Within r²SCAN+rVV10, Fe incorporated on the Mo sublattice in Nb2WMoS8 (space group No. 25) (site fraction 1/4) (remark: doubtful: it includes the strain energy of another functional's geometry) is found to have a substitution energy of 1.90 eV. I incorporated on the Se sublattice in a sheet of SiSSe (site fraction 1/12) was studied in DFT (PBE) (remark: doubtful), where its substitution energy equals 0.42 eV. Within DFT (LDA), S substituting for B (site 2 of 4) in WMoB4 (space group R3m) (1 in 16) is found to have a substitution energy of 2.03 eV. Cl incorporated on the S sublattice (site 1 of 6) in ordered Hg0.5Zn0.5S (space group No. 156) (site fraction 1/18) was studied in r²SCAN+rVV10, where its substitution energy equals 0.02 eV. As incorporated on the P sublattice in wurtzite BP (space group No. 186) (site fraction 1/18) was studied in SevenNet-l3i5 (machine-learned potential), where its substitution energy equals 0.97 eV. Mg substituting for Al in Ga3AlN2As2 (space group P3m1) (1 in 4) was studied in PET-OMat-S (machine-learned potential), where its substitution energy equals 0.76 eV. Zn substituting for Ni in PtNiSi2 (space group Pmn21) (1 in 8) was studied in PET-OMat-S (machine-learned potential), where its substitution energy equals 1.71 eV. N incorporated on the C sublattice in B1 HfC (site fraction 1/16) was studied in DFT (PBEsol), where its substitution energy equals -2.41 eV.